PBEsol on r2SCAN geometries gives one impact of a neutral 15 eV Ar atom on uncovered TiN(100) substrate (incident along the normal, aimed at a point 0.1 Å from the highest Ti atom, on a line that passes 0.10 Å from Ti 0.2 Å below the top and 0.10 Å from N 2.2 Å below the top, slab at 0 K, at the moment of the greatest force on the projectile) (remark: not checked against measurements; one trajectory, not a mean) an E_pot relative to the resting slab plus the isolated projectile of 9.21 eV.
r2SCAN+rVV10 on r2SCAN geometries gives one impact of a neutral 50 eV Ar atom on rearranged form of amorphous SiO2 with F (incident at 30° from the normal, on a line that passes 1.22 Å from F at the top and 0.88 Å from O 3.1 Å below the top, slab at 0 K, at the moment of the greatest force on the projectile) (remark: not checked against measurements; one trajectory, not a mean; a learned potential made the glass) an E_pot relative to the resting slab plus the isolated projectile of 21.29 eV.
RPBE on r2SCAN geometries gives one impact of a neutral 25 eV Ne atom on amorphous Si3N4 bearing fluorine and NH in a rearranged geometry (impinging along the normal, aimed 0.1 Å from the highest Si, with the line 0.69 Å from an F atom 0.6 Å over the top and 0.10 Å from an Si atom 0.8 Å under the top, surface at 0 K, at maximum projectile force) (remark: not checked against measurements; one trajectory, not a mean; a learned potential made the glass) an E_pot relative to the resting slab plus the isolated projectile of 9.96 eV.
RPBE on r2SCAN geometries gives one impact of a neutral 50 eV Ar atom on Si(111), with one Cl on each top Si atom (incident along the normal, aimed at a point 0.1 Å from the highest Si atom, on a line that passes 0.10 Å from Cl 2.1 Å above the top and 0.10 Å from Si at the top, slab at 0 K, at the moment of the greatest force on the projectile) (remark: not checked against measurements; one trajectory, not a mean) an E_pot relative to the resting slab plus the isolated projectile of 26.84 eV.
r2SCAN+rVV10 on r2SCAN geometries gives one impact of a neutral 25 eV Kr atom on fluorinated monoclinic HfO2(-111) with 18.3 × 10¹⁴ F atoms/cm² (normal incidence, b(F) = 1.14 Å and b(Hf) = 1.30 Å, with F 1.0 Å above and Hf 0.5 Å below the top, T_s = 0 K, taken at maximum projectile force) (remark: not checked against measurements; one trajectory, not a mean) an E_pot relative to the resting slab plus the isolated projectile of 11.52 eV.